Computed values

Within r²SCAN, an O atom (bonded to 2 In and 2 Zn; 3.54 Å from the defect) at an O vacancy with one H 2.2 Å away (charge -1; as H on metal; the missing O was bonded to 3 In and 1 Ga; the metals nearest to the vacant site are Ga at 1.6 Å, In at 2.2 Å, In at 2.5 Å, In at 2.5 Å and Ga at 3.4 Å) in In-Ga-Zn oxide (amorphous, 2:1:2 metal atomic ratio) (remark: such values missed their lab check; a learned potential made the glass; it may ionize in a larger cell; metals trap two of the electrons, and in HSE06 such forms are almost never as stable as charge +1; the sign means little, as η is near 1) is found to have a quadrupole coupling C_Q of ¹⁷O of 2.29 MHz and a field-gradient asymmetry η of 0.96.